DFT results

PET-OMat-S+D3(BJ) (machine-learned potential) gives cubic LiRhTlV in F-43m (cell parameters taken from LiTaRhTl) a Voigt–Reuss–Hill shear modulus of 11.12 GPa, a Young's modulus (Voigt–Reuss–Hill average) of 32.04 GPa, an elastic stiffness c11 of 115.3 GPa, an elastic stiffness c12 of 76.89 GPa, an elastic stiffness c44 of 7.58 GPa and a VRH Poisson's ratio of 0.441.